formula & case & theory & remark & binding energy of the Ta 4f7/2 photoemission line (zero at the Fermi level, calibrated using one measured line) [eV] \\
\hline
clean (100) facet of the cubic polymorph of TaN (distorted structure) & surface Ta atom (bonded to 5 N; 0.7 Å below the surface's top heavy atom; one of 16 alike) & PBEsol ΔSCF on r2SCAN+rVV10 geometries & its lab check passed, but had no case like this; the thin slab distorts; the surface is metastable, as it has a lower form; the slab is probably too thin, so it may be 0.4 eV off; its calibration, in a metal, may not carry over & 23.64 \\